{"formula": "rutile GeO2", "sg": "P42/mnm", "case": "Ga on Ge's site, in its lowest form at each charge", "xc": "hybrid DFT (HSE06)", "remark": "the supercell may bias an open shell's anisotropy; not checked against measurements", "defect level E(0/-1) − Ev, hydrostatic strain with ΔV/V₀ = -1.5% [eV]": 0.221, "defect level E(0/-1) − Ev, hydrostatic strain with ΔV/V₀ = +1.5% [eV]": 0.257, "(0/-1) charge transition level above the VBM at -2% biaxial strain in the (001) plane [eV]": 0.217, "(0/-1) charge transition level above the VBM at +2% biaxial strain in the (001) plane [eV]": 0.280, "(0/-1) charge transition level above the VBM at -1% strain under uniaxial stress along [100] [eV]": 0.241, "(0/-1) charge transition level above the VBM at +1% strain under uniaxial stress along [100] [eV]": 0.249}